Simulation summary

Compound; Space group; System; Method; Remark; Result
alpha-quartz SiO2; P3221; interstitial H next to interstitial O, charge -1, C1 symmetry, atom: the defect's H, with 1 O as neighbours; r2SCAN; -; "H...O separation to the closest acceptor toward which the O-H bond is directed 2.13 Å; donor–acceptor distance d(O···O) for the closest acceptor faced by O–H 2.72 Å; O-H···O angle to the nearest acceptor that the O-H bond points toward 118 °"
WC; P-6m2; WC-type structure, in tension along [2-1-10], other stresses relaxed; r2SCAN; -; small-strain Young's modulus 643 GPa
amorphous InGaZnO4; -; "Zn atom (neighbours O at 1.87, 1.99 and 2.07 Å; H at 1.72 Å; nearest metal Ga at 2.95 Å; 1.72 Å from the defect) at an O vacancy holding one H (charge 0; as H on metal; the missing O was bonded to 1 Ga and 2 Zn; nearest metals Ga at 1.7 Å, Zn at 2.1 Å, In at 2.6 Å, Zn at 3.0 Å and Zn at 3.4 Å)"; r2SCAN; "a learned potential made the glass; this form is never the stable one in HSE06"; "spin-up minus spin-down s-electron count in the atomic PAW sphere 0.004 electrons; p spin population ρp inside the atom's PAW sphere 0.005 electrons; d-orbital spin population in the atom's PAW sphere 0.002 electrons"
Ru(0001)-(2×2)-O (0.25 ML, hcp sites); -; HfCl4 adsorbed, 1.01 nm² supercell; transition-state theory on optB88-vdW//r²SCAN+rVV10; not checked against measurements; "Arrhenius activation energy of molecular desorption at 250 °C 2.23 eV; log10 k_des (k_des in s⁻¹) for desorption of the intact molecule at 150 °C -9.6; log10 k_des (k_des in s⁻¹) for desorption of the intact molecule at 250 °C -4.5; log10 k_des (k_des in s⁻¹) for desorption of the intact molecule at 350 °C -1.1; log10 k_des (k_des in s⁻¹) for desorption of the intact molecule at 450 °C 1.3"
gas-phase electron–SFBr collision process yielding the SF⁺ fragment ion, a neutral Br atom and 2 free electrons; -; -; CCSD(T)//ωB97X-D3(BJ); not checked against measurements; 0 K thermochemical threshold energy 12.35 eV
clean (110) surface of molybdenum; -; "C atom (bonded to H, N and 2 C; one of 2 alike) of intact adsorbed SiH3(NiPr2), areal coverage of 0.89 per square nanometer"; RPBE ΔSCF on r²SCAN+rVV10 geometries; "its lab check passed, but had no case like this; at best metastable, as a reacted form is lower"; C 1s core-level binding energy (CLBE, Fermi-level reference, aligned to one measured peak) 285.76 eV
surface fragment Al(Me-amd)(CH3)2 on the Al/Rh-terminated (110) face of RhAl; -; Me-amd: N,N'-dimethylacetamidinate; rev-vdW-DF2; -; "ΔZPE_ads 0.06 eV; adsorbate net charge from Bader charge analysis -0.09 e; work function change upon adsorption at one adsorbate per 1.01 nm² -1.13 eV; highest adsorbate normal-mode frequency (harmonic approximation) 3064 cm-1"
anatase TiO2 supercell of 8 formula units with 1 Nd and 1 Ta substituting for Ti; -; most stable ordering identified (P1), optimized at zero stress, undistorted anatase axes labeled so that a ≤ b, single-domain state at 0 K and fixed strain; r²SCAN+rVV10 with its own Born charges and ε∞; "this method missed its lab check; the cell is polar, so this may be a frozen ferroelectric's response"; "zero-frequency relative permittivity along a 43.8; b-axis static dielectric constant 61.4; εc(0) 24.0"
adsorbed layer of 1,3-C6H8 on Ir(211); -; 1.82 nm² cell, chd: 1,3-cyclohexadiene; rev-vdW-DF2; a forced packing, past saturation; "surface work function at 4.4 adsorbates/nm² 3.88 eV; mean net charge per adsorbate from Bader analysis, coverage 4.4 per nm² -0.19 e"
the aqueous cleavage of the Si-N bond of Si(NH2)3-NH2 (a cluster model of silicon nitride) by H3PO4 with H3O⁺; -; 3 further explicit waters, etchant at 1 mol/L, its parts already together, associative path; ωB97M-V/SMD//B3LYP-D4; "this method missed its lab check; probably overstates the barrier, as another protonated group would leave first; ωB97M-V's Si-N barriers are far below those from measured etch rates"; "gas-phase electronic contribution to the activation free energy at 25 °C 77.5 kJ mol⁻¹; solvation contribution to the Gibbs free energy of activation (implicit solvent, 25 °C) 8.4 kJ mol⁻¹; zero-point vibrational energy (ZPVE) contribution to the Gibbs energy of activation at 25 °C -3.2 kJ mol⁻¹; thermal enthalpy contribution to the Gibbs free energy of activation at 25 °C -0.3 kJ mol⁻¹; −TΔ‡S (25 °C) 0.0 kJ mol⁻¹"
wurtzite AlN alloyed with Zn and Hf at 16.7% and 16.7% of the cation sites, respectively; -; (0001) layer biaxially strained by +2%, one Al32Zn8Hf8N48 quasirandom cell, no configurational averaging; PBEsol; not checked against measurements; "a-axis lattice constant 3.283 Å; lattice constant c 4.946 Å"
gas-phase dissociation CFCl2Br⁺ (in loosely held pieces) → CFCl2⁺ + Br; -; -; ωB97M-V//ωB97X-D3(BJ); not checked against measurements; dissociation energy at 0 K 0.23 eV
clean (111) surface of copper; -; "C atom (bonded to O and W, and to Cu of the surface; one of 2 alike) of intact adsorbed W(CO)6, areal coverage of 1.14 per square nanometer"; r²SCAN on r²SCAN+rVV10 geometries; at best metastable, as a reacted form is lower; "C Bader charge (ground state) 0.68 e; Bader charge on C in the core-hole state, including the charge of the hole -0.03 e; increase in the adsorbate's Bader electron population with the core hole (an overestimate of the charge transfer) 1.10"
Hf2Al3; Fdd2; -; r²SCAN+rVV10//rev-vdW-DF2; -; ΔEf -0.48 eV atom⁻¹
HfO2/SiO2 on Si(001); -; "Si atom (bonded to 1 F at 1.60 Å, 1 O at 1.65 Å and 2 Si at 2.30 to 2.32 Å; bonded to the added F; 0.7 Å into the Si from the Si/SiO2 interface at the channel's upper face) at a Si dangling bond (backed by two Si and one O) with added F (charge 0; 0.2 Å into the Si from the Si/SiO2 interface at the channel's upper face) in a stack"; PBEsol ΔSCF on HSE06 geometries; "atoms' shifts narrowly missed their lab check; one small model of the interface; the frozen core made Si's shifts 12% too large in test molecules"; "Si 2p core-level shift relative to the mean binding energy inside defect-free Si 1.71 eV; initial-state Si 2p CLS vs. the mean line of the defect-free Si interior 0.96 eV; Si 2p final-state shift, referenced to the mean peak position in the interior of the pristine Si 0.75 eV"
amorphous In-Zn-O with In:Zn = 1:2; -; "O atom (bonded to 4 Zn; 3.56 Å from the defect) at an O vacancy (charge 0; the missing O was bonded to 2 In and 2 Zn; nearest metals Zn at 1.7 Å, In at 1.8 Å, In at 2.1 Å, Zn at 2.9 Å and Zn at 3.5 Å)"; r2SCAN; "not checked against measurements; a learned potential made the glass; it may ionize in a larger cell; with the core hole its sign may differ"; "initial-state ΔBE(O 1s) vs. the O mean in the defect-free film 0.39 eV; initial-state O 1s core-level binding energy shift relative to the same atom in the defect-free structure 0.01 eV"
amorphous In2O3; -; "O atom (bonded to 3 In; 3.84 Å from the defect) at interstitial H (charge -1; as H on metal; nearest metals In at 2.0 Å, In at 2.0 Å, In at 2.6 Å, In at 2.8 Å and In at 3.4 Å)"; LAK on r²SCAN geometries; "such values missed their lab check; a learned potential made the glass; usually not the lowest form at this charge"; ¹⁷O quadrupole coupling C_Q (eQV_zz/h) 4.47 MHz
two-atom system of uncharged Cl and Mo in free space; -; lowest electronic state identified; scalar-relativistic r²SCAN; -; "E(HOMO) at a distance of 1.2 Å -3.98 eV; E(HOMO) at a distance of 1.3 Å -3.90 eV; E(HOMO) at a distance of 1.4 Å -3.96 eV; E(HOMO) at a distance of 1.5 Å -3.94 eV; E(HOMO) at a distance of 1.6 Å -3.99 eV; E(HOMO) at a distance of 1.8 Å -4.29 eV"
gas-phase reaction e + Ga(OAc)3 → Ga(OAc)2⁻ + OAc (dissociative attachment, rearranged anion); -; -; r²SCAN-D4//ωB97X-D3(BJ); not checked against measurements; 0 K thermochemical threshold energy 2.09 eV
Te interstitial embedded within the layer of free-standing monolayer GaTe; -; -; HSE06; "the same atoms are lower as another defect; such sites, shapes and spins missed their lab check"; "total spin moment, charge state +1 1 μ_B; total spin moment, charge state 0 0.0 μ_B; total spin moment, charge state -1 1 μ_B; total spin moment, charge state -2 0.0 μ_B"
gaseous bis(acetylacetonato)zinc (Zn(acac)2); -; Zn atom (bonded to 4 O), one molecule in free space; r²SCAN ΔSCF on r²SCAN+rVV10 geometries; its lab check passed, but lacked some of these elements; "core-level Zn 2p3/2 binding-energy shift (relative to Zn bonded to 2 C in gaseous ZnMe2) -1.65 eV; initial-state part of the Zn 2p3/2 shift (relative to Zn bonded to 2 C in gaseous ZnMe2) -1.90 eV; final-state (screening) part of the Zn 2p3/2 shift (relative to Zn bonded to 2 C in gaseous ZnMe2) 0.25 eV"
Ru atom dissolved interstitially in amorphous Ta50Si20N30; -; inserted into the largest voids, then relaxed, average over sites; PBEsol on r²SCAN geometries; "not checked against measurements; a learned potential made the glass"; solution energy with respect to elemental bulk Ru -0.21 eV
bare monoclinic HfO2(001); -; "surface Hf atom (bonded to 5 O, and to O of the adsorbate; 0.9 Å below the adsorbate-free surface's top heavy atom) beside intact adsorbed EtOH, coverage 0.95 per nm²"; HSE06 ΔSCF on r²SCAN+rVV10 geometries; "its lab check passed, but had no case like this; the surface is metastable, as it has a lower form; at best metastable, as a reacted form is lower; less sure for a transition metal in a compound"; Hf 4f7/2 chemical shift referenced to the substrate's own Hf 4f7/2 line 0.13 eV
otherwise bare Si(001)-2×1 surface with rebonded SB-type steps; -; "reaction SiH2Cl* → SiH2* + Cl* (decomposition of an adsorbed fragment; the group's Cl moves to a surface Si atom that is three or more bonds from its site, and its Si atom bonds to a surface Si atom that is bonded to its site) at two neighbouring rebonded atoms at a step's foot (Si-SiH2Cl and Si-Cl), 4.73 nm² surface cell"; HSE06-D3(BJ)//r²SCAN+rVV10; "not checked against measurements; a bare dimer is flat rather than buckled in some state; the steps were kept buckled, though a level form with spins is lower in some methods"; energy of the products relative to the reactants -0.58 eV
H3PO4-promoted aqueous-phase hydrolysis of the Si-N linkage in the Si(OH)3-N(CH3)2 cluster representing SiCN; -; plus 3 explicit H2O, etchant conc. 1 M, proceeding associatively; ωB97M-V/SMD//B3LYP-D4; this method missed its lab check; "Gibbs free energy of the reactant complex relative to the separated reactants at 25 °C -22.3 kJ mol⁻¹; ΔG_TS1 relative to the sum of the isolated reactants (Si–O bond making, T = 25 °C) -9.0 kJ mol⁻¹; free energy of intermediate 1 (adduct) at 25 °C with respect to the separated reactants -12.9 kJ mol⁻¹; Gibbs free energy of the second intermediate (adduct) relative to the separated reactants at 25 °C -16.3 kJ mol⁻¹; relative Gibbs energy of TS3 (Si-N scission and H transfer, 25 °C, separated reactants = 0) -4.9 kJ mol⁻¹; ΔGPC relative to isolated reactants (T = 25 °C) -99.5 kJ mol⁻¹"
first transition state in the aqueous cleavage of the Si-O bond of Si(OH)3-OAl(OH)2(H2O) (a cluster model of a silicate of Al) by water (helped by H3PO4); -; "3 further explicit waters, etchant at 1 mol/L, associative path; at this point: Si-O forms"; ωB97M-V/SMD//B3LYP-D4; -; "Wiberg index of the scissile Si–O bond to the leaving group 0.79; IAO charge on the central Si atom 1.90 e; leaving O atom charge (IAO) -1.06 e; Wiberg bond order (WBO) of the forming silicon–oxygen bond 0.21"
clean (100) surface of TiN; -; "MoOCl4 adsorbed on a full inhibitor layer of bis(dimethylamino)dimethylsilane (bound by SiMe2(NMe2)2 → SiC4H12N* + C2H6N*; 1.1 per nm²), less one molecule per cell,, 1.78 nm² supercell"; optB88-vdW//r²SCAN+rVV10; "not checked against measurements; its electronic state is in doubt"; E_ads of the molecule (negative = bound) -5.78 eV
SiMe2(NMe2)2 adsorbed on bare monoclinic WO3(001); -; coverage 0.92 per nm², intact; r²SCAN+rVV10; "not checked against measurements; the gap nearly closes, so it's sensitive to the cell and method"; E_slab+ads − E_slab − E_ads,free -1.14 eV
beta-Si3N4; P63/m; interstitial B, charge +1, no free-carrier scattering, 1e20 defects/cm³; PBEsol (partly with r²SCAN force constants) + T-matrix and Boltzmann transport; "the same calculation in r2SCAN missed its lab check on dopants that give free carriers; the defect's scattering is probably a little low; this method makes the pure crystal's conductivity far too high"; "κL (⊥ c, 300 K) 61.9 W/(m K); phonon thermal conductivity parallel to the c-axis at T = 300 K 131 W/(m K)"
ionizing collision of an electron with a free HSO2 molecule producing SO2 + H⁺ + 2e; -; -; ωB97M-V//ωB97X-D3(BJ); not checked against measurements; 0 K thermochemical threshold energy 14.17 eV
the aqueous conversion of [In(C2H3N3)(OH)(H2O)4]²⁺ (octahedral, singlet, ligand bound by 1 ring N, protonated at ring N) to [In(C2H3N3)(OH)(H2O)5]²⁺ (pentagonal bipyramidal, singlet, ligand bound by 1 ring N, protonated at ring N); -; "balanced by liquid water; ligand, in any protonation state: 1,2,4-triazole"; LC-ωPBE-D3(BJ)/SMD//B3LYP-D4 with no outer waters; not checked against measurements; standard free energy change ΔG° at 25 °C 13.6 kJ mol⁻¹
beta-SiC; -; manganese interstitial (Mn_{i}), in the most stable geometry along its diffusion pathway; HSE06; not checked against measurements; isotropic elastic dipole in charge state +2 with the Fermi level at the VBM (positive for lattice expansion) 18.1 eV